Simulation summary

C15H12ClNO5 [P-1]
functional: r²SCAN+rVV10
effective electron mass at 13° to the [10−1] direction: 2.6 m₀
effective electron mass at 26° to the [101] direction: 5.5 m₀

K3NdSm2S6 [C2/m]
functional: HSE06
remark: 4f levels left out
calculated band gap: 3.1 eV

Cs3CdBr5 [I4/mcm]
functional: r²SCAN+rVV10
K0: 14 GPa

C8H10I2 [C2/c]
functional: r²SCAN+rVV10
dE_g/dP: -93.5 meV/GPa
calculated band gap volume deformation potential: 0.89 eV
calculated slope of the minimum direct gap vs. ln(V/V0): 0.08 eV
bulk modulus of elasticity: 9.6 GPa

CuTiTe2 [P21/m]
functional: r²SCAN
size of the spin moment per titanium atom with spin-orbit interaction included: 0.91 μ_B
net spin moment with SOC: 1.02 μB per formula unit

La2PdAu [Amm2]
functional: r²SCAN
electric field gradient Vzz at Pd: 5.76 ×10²¹ V/m²
quadrupole asymmetry parameter for palladium: 0.33
Pd NQCC (absolute value): 91.9 MHz
Pd NQR frequency ν_NQR (highest line): 27.0 MHz

Fe2B7 [Pbam]
functional: r²SCAN
orbital-resolved DOS at EF for Fe 3d (eV⁻¹ per Fe atom): 0.52
orbital-resolved DOS at EF for B 2p (eV⁻¹ per B atom): 0.065

GaMoO4F [P4/nmm]
functional: r²SCAN
average volume of gallium atoms by Bader partitioning: 6.8 Å³
average volume of molybdenum atoms by Bader partitioning: 10.6 Å³
average volume of oxygen atoms by Bader partitioning: 14.8 Å³
average volume of fluorine atoms by Bader partitioning: 14.7 Å³

HfCoNiCu [Pmmm]
functional: r²SCAN
interband contribution to ε2 at 0.5 eV: 6.7
interband contribution to ε2 at 0.75 eV: 15
interband contribution to ε2 at 1 eV: 22
interband contribution to ε2 at 1.25 eV: 39
interband contribution to ε2 at 1.5 eV: 49
interband contribution to ε2 at 2 eV: 43

BaAu2(SO4)4 [C2/m]
functional: r²SCAN
dE_g/dP: 5.9 meV/GPa
calculated band gap volume deformation potential: -0.06 eV
calculated slope of the minimum direct gap vs. ln(V/V0): 0.07 eV
bulk modulus of elasticity: 10.7 GPa

Pu6P5Cl [C2/m]
functional: r²SCAN
density of states at the Fermi level: 0.86 per eV per atom

CaPt2Si4 [Pnma]
functional: r²SCAN
mean atomic volume: 16 Å³/atom

Co3Pt [C2/m]
functional: r²SCAN
local magnetic moment on Pt: 0.36 μ_B

olivine-type Mg2SnSe4
functional: r²SCAN+rVV10
average volume of magnesium atoms by Bader partitioning: 6.2 Å³
average volume of tin atoms by Bader partitioning: 20.7 Å³
average volume of selenium atoms by Bader partitioning: 35.4 Å³

Tl2U3O8(TeO3)2 [P-1]
functional: HSE06
calculated band gap: 3.8 eV

Li3Cr3TiO8 [R-3m]
functional: HSE06
max. abs. magnetic moment per Cr atom (within atomic spheres): 2.46 μ_B

Ca2ScWO6 [C2/m]
functional: r²SCAN+U
second-order elastic constant C44: 75.2 GPa
second-order elastic constant C55: 109 GPa
second-order elastic constant C66: 71.5 GPa
second-order elastic constant C15: -2.1 GPa
second-order elastic constant C25: -24.9 GPa
second-order elastic constant C35: -13.7 GPa

Sr2ScWO6 [P-1]
functional: r²SCAN+U
second-order elastic constant C44: 76.2 GPa
second-order elastic constant C55: 58.7 GPa
second-order elastic constant C66: 94.8 GPa
second-order elastic constant C14: 12.9 GPa
second-order elastic constant C15: 15.8 GPa
second-order elastic constant C16: 25.5 GPa

BaSr(SeO4)2 [R-3]
functional: r²SCAN shifted to the HSE06 gap
refractive index for 589 nm light polarised normal to the c axis: 1.73
refractive index nc at 589 nm: 1.72

Mn2RhPt9 [P4/mmm]
functional: r²SCAN
average volume of manganese atoms by Bader partitioning: 9.5 Å³
average volume of rhodium atoms by Bader partitioning: 13.5 Å³
average volume of platinum atoms by Bader partitioning: 16.4 Å³

C5H6ClCrNO3 [Cc]
functional: r²SCAN+rVV10
minimum nitrogen–hydrogen bond distance d_min: 1.03 Å
minimum hydrogen–carbon bond distance d_min: 1.08 Å
minimum chromium–oxygen bond distance d_min: 1.59 Å
minimum chromium–chlorine bond distance d_min: 2.17 Å

NaCu2NbS4 [Ama2]
functional: HSE06
calculated band gap: 2.7 eV

LiFeAs2O7 [C2]
functional: r²SCAN + SOC
anisotropy constant K: 0.057 MJ/m³
magnetic anisotropy energy (MAE): 0.046 meV per magnetic atom

potassium hexabromohafnate [P21/c]
functional: r²SCAN+rVV10
E_f: -1.8 eV/atom